Simulation summary

formula & symmetry & system & theory & remark & result \\
\hline
orthorhombic GdRu$_{2}$B$_{2}$ & Fddd, orthorhombic & - & r2SCAN meta-GGA & - & density of states within about 0.2 eV of the Fermi level 0.352 states/eV per atom; spin polarisation near the Fermi level 6.99 %; largest spin moment on one atom 6.809 μB \\
rhombohedral Ba$_{2}$AgO$_{6}$I & R-3, rhombohedral & neutral silver-on-iodine antisite, 40-atom cell, from the pure elements & DFT (PBEsol) & doubtful & formation energy 4.31 eV \\
monoclinic Mg$_{2}$Zn$_{3}$S$_{4}$O & C2, monoclinic & - & HSE06 hybrid DFT & - & shear modulus (Hill average) 30.63 GPa; Young's modulus (Hill average) 81.21 GPa; energy of mixing from Mg2Zn3O5 and Mg2Zn3S5 in the C2 structure 24.27 meV/atom; Poisson's ratio (Hill average) 0.326; longitudinal speed of sound in a polycrystal 5.859 km/s; transverse speed of sound in a polycrystal 2.980 km/s \\
trigonal CsYMnBr$_{6}$ & P312, trigonal & - & DFT (PBEsol) & - & calculated band gap 2.22 eV \\
Zr4WZn3 & P4/mmm & (110) surface, 7.1 Å film & r2SCAN meta-GGA & - & work function 4.20 eV \\
In4Al2P5As & Cm & - & HSE06 hybrid DFT & - & calculated widest gap near the Fermi level 1.927 eV; calculated gap between filled and empty levels 1.927 eV \\
monoclinic V$_{2}$Se$_{3}$ & Cm, monoclinic & titanium on the vanadium site (site 2 of 3), 1 in 12 & DFT (PBEsol) & doubtful: the cells may be in different spin or electronic states, so their differences needn't come from the stated change & substitution energy -1.39 eV \\
tetragonal Lu$_{2}$Au$_{2}$In & P4/mbm, tetragonal & zinc on the gold site, 1 in 12 & r2SCAN meta-GGA & - & substitution energy 1.03 eV \\
monoclinic PbP$_{2}$O$_{6}$ & P2$_{1}$/c, monoclinic & neutral phosphorus monovacancy (site 1 of 4), 72-atom cell & vdW-DF & - & net spin moment of the cell 1 μB; largest spin moment on one atom 0.516 μB \\
tetragonal Nb$_{23}$ReAl$_{8}$ & I-4m2, tetragonal & - & r2SCAN meta-GGA & - & lattice constant a 10.29 Å; lattice constant c 10.42 Å \\
monoclinic Nb$_{4}$VC$_{5}$ & C2/m, monoclinic & silicon on the carbon site (next to 4 Nb and 2 V), 1 in 15 & MACE-MPA-0 (machine-learned potential) & - & substitution energy 1.38 eV \\
tetragonal CaFeB & P4/nmm, tetragonal & - & DFT-LDA & - & density of states within about 0.4 eV of the Fermi level 0.858 states/eV per atom; spin polarisation near the Fermi level -26.65 %; largest spin moment on one atom 0.705 μB \\
Ta3Ni & Pm-3n & Au substituting for Ni, 1 in 8 & BLYP & doubtful: it includes the strain energy of another functional's geometry & substitution energy 0.45 eV \\
monoclinic TaNb$_{6}$C$_{3}$N$_{4}$ & Cm, monoclinic & chlorine on the nitrogen site (site 4 of 4), 1 in 12 & rMS-RPBEl & doubtful: it includes the strain energy of another functional's geometry & substitution energy 2.40 eV \\
orthorhombic Y$_{2}$ScNiCu$_{2}$Al$_{3}$ & Amm2, orthorhombic & - & HSE06 hybrid DFT & - & density of states within about 0.4 eV of the Fermi level 0.555 states/eV per atom \\
AuHf3N & #166 & C(N), 1 out of 7 & N12 & - & density of states within about 0.4 eV of the Fermi level 0.524 states/eV per atom \\
monoclinic ordered Ge$_{0.5}$Si$_{5.5}$C & Cm, monoclinic & nitrogen on the carbon site (site 1 of 2), 1 in 6 & r2SCAN meta-GGA & - & lattice constant a 15.77 Å; lattice constant b 3.665 Å; lattice constant c 8.935 Å; mean distance from the doped site to its 4 nearest neighbours 2.112 Å; change in volume per atom 0.025 % \\
orthorhombic Zr$_{4}$Ta$_{2}$NiGe$_{2}$ & Amm2, orthorhombic & - & OFR2 & - & density of states within about 0.4 eV of the Fermi level 0.729 states/eV per atom \\
tetragonal Pd$_{5}$CuSe$_{8}$ & I-4m2, tetragonal & neutral copper-on-palladium antisite (6-fold site), 28-atom cell, from the pure elements & PET-OMAD-S (machine-learned potential) & - & formation energy 0.68 eV \\
tetragonal Cs$_{2}$GeF$_{2}$Cl$_{4}$ (100) surface & I4/mmm, tetragonal & 3.5 Å film & DFT-LDA & - & calculated smallest direct gap 3.517 eV \\
hexagonal Mg$_{2}$Pd$_{3}$Sn$_{3}$ (11-20) surface & P6$_{3}$/mcm, hexagonal & 7.9 Å film & BLYP & doubtful & density of states within about 0.2 eV of the Fermi level 0.536 states/eV per atom \\
orthorhombic Au$_{4}$ZnGe (100) surface & Fddd, orthorhombic & 9.4 Å film & optPBE-vdW & doubtful & density of states within about 0.2 eV of the Fermi level 0.301 states/eV per atom \\
tetragonal TiNi$_{9}$Sb$_{2}$ & P4/mmm, tetragonal & neutral nickel monovacancy (site 4 of 4), 48-atom cell, from the pure elements & DFT (PBEsol) & - & formation energy 1.39 eV \\
tetragonal NbW$_{3}$Mo$_{2}$ & P4/mmm, tetragonal & - & HSE06 hybrid DFT & - & density of states within about 0.2 eV of the Fermi level 0.379 states/eV per atom \\
Sc5SnBi4 & I4/m & As substituting for Bi, 1 in 12 & r2SCAN meta-GGA & - & lattice constant a 9.415 Å; lattice constant c 5.951 Å; mean distance from the doped site to its 6 nearest neighbours 2.814 Å; change in volume per atom -1.784 % \\
M-YTaO$_{4}$ & - & molybdenum on the yttrium site, 1 in 8 & optB88-vdW & doubtful: it includes the strain energy of another functional's geometry & substitution energy 7.66 eV \\
monoclinic Pt$_{5}$Ni$_{3}$Cu$_{8}$ & C2/m, monoclinic & gold on the platinum site (site 1 of 3), 1 in 15 & HSE06 hybrid DFT & - & density of states within about 0.4 eV of the Fermi level 0.358 states/eV per atom \\
In2Al5P4As3 & R3m & - & GW (G0W0 from r2SCAN) & - & calculated widest gap near the Fermi level 1.347 eV; calculated gap between filled and empty levels 1.347 eV \\
monoclinic Na$_{2}$IrO$_{4}$ (001) surface & C2/m, monoclinic & 10.4 Å film & DFT (PBEsol) & - & work function 4.32 eV \\
monoclinic ordered Sr$_{0.75}$Ca$_{0.25}$Al$_{2}$ & Cm, monoclinic & europium on the strontium site (next to 12 Al, 1 Ca and 3 Sr), 1 in 9 & MVS & - & density of states within about 0.4 eV of the Fermi level 0.556 states/eV per atom; spin polarisation near the Fermi level 23.96 %; net spin moment of the cell 7.095 μB; largest spin moment on one atom 6.555 μB \\
rhombohedral NaRhSe$_{2}$ (11-20) surface & R-3m, rhombohedral & 7.6 Å film & DFT-LDA & doubtful: it includes the strain energy of another functional's geometry & surface energy 0.96 J/m2 \\
hexagonal Y$_{3}$Au$_{2}$Ag$_{3}$ & P-62m, hexagonal & - & r2SCAN+SOC & - & density of states within about 0.2 eV of the Fermi level 0.519 states/eV per atom \\